First-principles data

PBEsol gives the Mo (bcc) Sigma 11 CSL grain boundary (symmetric tilt, plane (113), rotation axis [1-10]) (remark: the same calculation in r2SCAN missed its lab check) a grain boundary energy of 1.975 J/m².
r2SCAN predicts that the (41-51) TB in WC-type TaN (remark: not checked against measurements; a lower structure may exist) has a grain boundary energy of 3.112 J/m² and an excess volume per area of 0.51 Å.
RPBE gives the Σ37 (750)[001] symmetric tilt grain boundary in bcc W (remark: the same calculation in r2SCAN missed its lab check) a grain boundary energy of 2.076 J/m².
r2SCAN gives the Σ59 (553)[1-10] symmetric tilt grain boundary in fcc Cu (remark: this method missed its lab check) a grain boundary energy of 0.872 J/m² and an excess volume per area of 0.25 Å.
PBEsol gives the asymmetric 38.8° grain boundary (-8 -11 10)/(16 -5 -2) (Σ95) in CsCl-type RuAl (remark: not checked against measurements) a grain boundary energy of 1.79 J/m².
RPBE predicts that the Σ13 (001) twist grain boundary in fcc Al (remark: the same calculation in r2SCAN missed its lab check) has a grain boundary energy of 0.347 J/m².
HSE06 gives the rock-salt MgO Σ3 (55-7)/(-1-13)[1-10] asymmetric tilt grain boundary (remark: not checked against measurements) a grain boundary energy of 2.376 J/m².
r2SCAN predicts that the Σ25 (430)[001] symmetric tilt grain boundary in fcc Ir (remark: this method missed its lab check) has a grain boundary energy of 1.792 J/m² and an excess volume per area of 0.35 Å.
r2SCAN gives the Σ19 (532)[-111] symmetric tilt grain boundary in CsCl-type IrAl (remark: not checked against measurements) a grain boundary energy of 1.253 J/m² and an excess volume per area of 0.34 Å.
RPBE predicts that the (0001) twin grain boundary in WC-structured WC (remark: not checked against measurements) has a grain boundary energy of 0.704 J/m².
PBEsol predicts that the Σ11 (332)[1-10] symmetric tilt grain boundary in CsCl-type RhAl (remark: not checked against measurements) has a grain boundary energy of 1.524 J/m².
r2SCAN gives the (22-49)[1-100] symmetric tilt grain boundary in hcp Ru (remark: this method missed its lab check) a grain boundary energy of 2.212 J/m² and an excess volume per area of 0.31 Å.
PBEsol predicts that the Σ3 (112)[1-10] symmetric tilt grain boundary in fluorite CoSi2 (remark: not checked against measurements; may include another fault beside the boundary; a lower structure may exist) has a grain boundary energy of 0.655 J/m².